Simulation summary

According to DFT (PBEsol), ReMo7V4N16 in Pmm2 has an average volume per atom of 10 Å^3/atom.

According to r2SCAN+U, HfNi2O4 in Cmmm has an average volume per atom of 11 Å^3/atom.

According to r2SCAN+rVV10, Sc2SiTe5 in P-1 has a magnetic moment per atom of 0.0 μB/atom.

According to r2SCAN meta-GGA, SnCoSi2 in P21/m has an average volume per atom of 17 Å^3/atom.

At the r2SCAN+U level, NiPtGeO5 in P21/c shows a formation energy of -1.3 eV atom⁻¹.

According to r2SCAN+rVV10, ilmenite silver bismuthate has a bulk modulus of 93 GPa.

According to r2SCAN meta-GGA, HfScLaO5 in Cc has a magnetic moment per atom of 0.0 μB/atom.

According to r2SCAN meta-GGA, VBeCsS3 in C2221 (remark: the magnetic order is undecided) has a maximum on-site magnetic moment of 1.59 Bohr magnetons, a volume magnetization μ_0M of 0.15 T and an energetic preference for ferromagnetism over the lowest-lying alternative ordering of 0.0 meV per magnetic atom.

At the r2SCAN meta-GGA level, MoGa2Si in C2/c shows a formation energy of -0.2 eV atom⁻¹.

At the r2SCAN meta-GGA level, GaNi2As in Pmn21 shows a D_calc of 8.13 g/cm3, a decomposition energy ΔE_d (compound minus competing phases) of 30 meV/atom, a cohesive energy of 4.08 eV atom⁻¹ and a total DOS at the Fermi energy of 0.32 per eV per atom.

At the r2SCAN meta-GGA level, Ni5Ba10O17 in Immm shows a bulk modulus of 94 GPa.

At the r2SCAN meta-GGA level, Ag2ThP2 in P-3m1 shows a shear modulus of 45 GPa and an elastic modulus (E) of 117 GPa.

According to r2SCAN+U+rVV10, Y2CoSnO6 in P31m (remark: the magnetic order is undecided) has a maximum on-site magnetic moment of 2.51 Bohr magnetons, a volume magnetization μ_0M of 0.09 T, an absolute spin polarisation at the Fermi level of 20 % and an energetic preference for ferromagnetism over the lowest-lying alternative ordering of -29 meV per magnetic atom.

According to r2SCAN+U, Cs2SrFe12O20 in Fm-3 has a bulk modulus of 78 GPa.

At the r2SCAN+U level, CrScF5 in P21/c shows an average volume per atom of 15 Å^3/atom.

According to r2SCAN+rVV10, SbSiSe4 in C2/m has a D_calc of 4.67 g/cm3, a decomposition energy ΔE_d (compound minus competing phases) of 57 meV/atom and a cohesive energy of 3.39 eV atom⁻¹.

At the r2SCAN meta-GGA level, Ga2CrV3N2 in P3m1 shows a formation energy of -0.8 eV atom⁻¹.

According to r2SCAN+rVV10, Au2Mn2Te in C2/m has a formation energy of -0.2 eV atom⁻¹.

At the r2SCAN+U level, VMg7O8 in R-3m shows a calculated electronic band gap of 2.5 eV.

At the PBEsol+DMFT at 600 K, paramagnetic level, ZrMn2O4 in P4122 (double counting: following, bands: pbesol, kelvin: 600) shows a PM-phase electronic gap within DMFT of 3.7 eV, a max. long-lived local moment m_z (DMFT, PM phase) of 4.84 Bohr magnetons and a maximum instantaneous local moment along a single axis (DMFT) of 4.86 Bohr magnetons.

At the r2SCAN+U+rVV10 level, WV2O7 in P-1 shows an average volume per atom of 10 Å^3/atom.

According to spin-polarised G0W0 from HSE06 (with r2SCAN+U's spin-orbit coupling added), GaV2O6 in Cm has a conduction-band-edge exchange splitting ΔE_ex (G₀W₀/HSE06 + SOC) of 0.03 eV, a SOC-corrected G₀W₀ bandgap (HSE06 starting point) of 2.19 eV and a HSE06+G0W0+SOC energy of the lowest empty d level relative to the conduction band minimum of 0.00 eV.

According to HSE06 hybrid DFT, Zn3CdSi4As8 in P1 has a calculated E_g^dir of 1.79 eV, a D_calc of 4.76 g/cm3 and a decomposition energy ΔE_d (compound minus competing phases) of 12 meV/atom.

According to r2SCAN meta-GGA, Ta7B2 in Pmc21 has an average volume per atom of 15 Å^3/atom.

At the r2SCAN+U level, AlLaSr2O5 in C2 (non-spin-polarized) shows an average volume per atom of 14 Å^3/atom.

According to r2SCAN meta-GGA, Ir2TiBa4O12 in R-3m has a shear modulus of 65 GPa and an elastic modulus (E) of 165 GPa.

At the HSE06 hybrid DFT level, Al2GeS in I-42d shows a calculated E_g^dir of 2.14 eV and a calculated fundamental gap including spin–orbit effects of 1.76 eV.

At the r2SCAN+rVV10 level, ZrTa2O7 in Pnna shows a formation energy of -3.3 eV atom⁻¹.

According to r2SCAN meta-GGA, InZn3N3 in R3m has an average volume per atom of 13 Å^3/atom.

According to r2SCAN meta-GGA, RuMg3O5 in Pmmm (remark: the magnetic order is undecided) has a magnetic moment per atom of 0.2 μB/atom.

At the r2SCAN meta-GGA level, a (100) slab of silver metagermanate (Ag2GeO3) in Cmc21 shows a surface energy of 0.4 J/m^2.

At the HSE06 hybrid DFT level, dialuminum trisulfide (Al2S3) in I-42d shows a calculated E_g^dir of 4.80 eV. Experiment gives Al2S3 (α, P61) a band gap of 4.1 eV (300 K).